Calculated properties

Within LDA, Mg2 Pb1 S4 Sn1 (P2/m) (remark: doubtful) is found to have an electron effective mass m* of 0.30 m_e.